Calculated properties

hcp Fe in P63/mmc, +3% uniaxial strain along [1-100] | TM | DOS near EF (about ±0.2 eV): 1.231 states/eV per atom | average Fermi velocity: 3.496 10⁵ m/s | ΔE vs. the undeformed cell: 13.78 meV/atom | longitudinal stress in uniaxial tension (+) or compression (−): 14.37 GPa
SnTiSe2Te2 in No. 156, external pressure of 1.5 GPa | HSE06 | DOS near EF (about ±0.2 eV): 0.159 states/eV per atom
CS2 in P42/mnm, at 6 GPa | rVV10 | lowest optical-branch frequency at the BZ center (negative for an imaginary mode): 96.75 cm-1
ordered Mg0.25Cd0.75Po in No. 215 | PET-MAD-S 1.6+D3(BJ) (machine-learned potential) | Voigt–Reuss–Hill shear modulus: 10.26 GPa | aggregate Young's modulus Y (VRH): 28.14 GPa | C11: 44.14 GPa | C12: 32.91 GPa | C44: 15.33 GPa | ν_VRH: 0.372